First-principles data

| Compound | System | Functional | Remark | Increase in IIR per cell, reported as one line of the same peak amplitude [km/mol] |
|---|---|---|---|---|
| α-cristobalite SiO2(101) with 4.9 single silanols per nm² | gain peak (mostly the C-N stretch of N bonded to C and Mo) in the infrared difference spectrum (after less before, reacting groups only, field normal to the surface, 20 cm-1 line width) of the step O-H* + Mo(NtBu)2(NMe2)2 → O-Mo(NtBu)2(NMe2)* + HNMe2, 1.6 nm² cell | r²SCAN+rVV10 | not checked against measurements; the product may have lower forms | 9.7 |
| clean p(2×2)-reconstructed Si(100) surface with asymmetric dimers | gain peak (mostly the rock of CH3 bonded to N) in the infrared difference spectrum (after less before, reacting groups only, field normal to the surface, 20 cm-1 line width) of the step Hf(NEtMe)4 → Hf(NEtMe)3* + NEtMe*, 1.2 nm² cell | r²SCAN+rVV10 | not checked against measurements; this method's intensities are noisy on Si and Ge, and weak ones by twofold or more; the product may have lower forms | 6.9 |
| AlN(10-10) surface with each top-layer Al capped by one NH2 and each top-layer N by one H | gain peak (mostly the symmetric N-H stretch of NH2 bonded to Al) in the infrared difference spectrum (after less before, reacting groups only, field normal to the surface, 20 cm-1 line width) of the step N-H* + Hf(NEtMe)4 → N-Hf(NEtMe)3* + HNEtMe, 0.9 nm² cell | r²SCAN+rVV10 | not checked against measurements; noisy force constants; the product may have lower forms | 5.8 |
| hydroxylated α-Al2O3(0001) (15.3 bridging OH/nm²) | gain peak (mostly the antisymmetric C-H stretch of CH3 bonded to Si; the higher in wavenumber of 2 such) in the infrared difference spectrum (after less before, reacting groups only, field normal to the surface, 20 cm-1 line width) of the step O-H* + SiMe2(NMe2)2 → O-SiMe2(NMe2)* + HNMe2, 1.4 nm² cell | r²SCAN+rVV10 | not checked against measurements; the product may have lower forms | 2.8 |